Computed values

[MACE-MPA-0 (machine-learned potential)] Y5NiTe4 (I4/m, No. 87): bulk modulus = 55 GPa
[MACE-MPA-0 (machine-learned potential)] IrCo2AgAl4 (C2/m), C2/m order: bulk modulus = 161 GPa
[rVV10] PdSe (R-3m), on the lattice of PtSe: bulk modulus = 55 GPa
[PET-OMat-S (machine-learned potential)] Cs2GeClBr5 (I4mm, No. 107): bulk modulus = 8 GPa
[PET-OMat-S (machine-learned potential)] MgV3N (Pm-3m, No. 221), fixed MgTi3N cell: bulk modulus = 143 GPa
[PET-OMat-S (machine-learned potential)] Al3NiRh (P3m1, No. 156): bulk modulus = 137 GPa
[PET-OMat-S+D3(BJ) (machine-learned potential)] B4P3As (R3m, No. 160): bulk modulus = 151 GPa
[PET-OMAD-S (machine-learned potential)] In2GaAl2As5 (I-4m2): bulk modulus = 60 GPa
[PET-OMAD-S (machine-learned potential)] Mg2RuGa (P6_3/mmc, No. 194): bulk modulus = 89 GPa
[r2SCAN] V5Mo (P-3m1, No. 164): bulk modulus = 206 GPa
[MACE-MPA-0 (machine-learned potential)] SrZnAsH (R-3m, No. 166): bulk modulus = 51 GPa
[PBEsol] MgCd2SSe2 (Cm, No. 8): bulk modulus = 53 GPa
[SevenNet-0 (machine-learned potential)] Cu4Ba2SrCaBi4 (C2/m, No. 12): bulk modulus = 38 GPa
[PBEsol] Co2PtAl3 (P4/mmm, No. 123): bulk modulus = 197 GPa
[r2SCAN] Ta6Te (C2/c, No. 15): bulk modulus = 143 GPa
[PET-OMAD-S (machine-learned potential)] Ba2Ag4Sn3P (P-4m2, No. 115): bulk modulus = 60 GPa
[PET-MAD-S 1.6+D3(BJ) (machine-learned potential)] MgBi2Te4 (R-3m, No. 166): bulk modulus = 33 GPa
[EAM (force field)] Ni5Al3 (P3m1) (remark: doubtful: it relaxed to a cell whose proportions differ from the given one's by over 8%): bulk modulus = 83 GPa
[PET-OMat-S (machine-learned potential)] Fe5Co3Ni6 (Cm): bulk modulus = 147 GPa
[PET-MAD-S 1.6+D3(BJ) (machine-learned potential)] ScGaCl6 (C2): bulk modulus = 18 GPa
[PET-OMAD-S (machine-learned potential)] Zr2AuAg (Pmma, No. 51): bulk modulus = 122 GPa
[PET-OMat-S (machine-learned potential)] MgNiO2 (Pmmm, No. 47): bulk modulus = 160 GPa
[r2SCAN] Ti2Al3Co3 (R-3m, No. 166), fixed Ti2Al3Pt3 cell: bulk modulus = 67 GPa
[PBEsol] InCuSb (F-43m, No. 216): bulk modulus = 76 GPa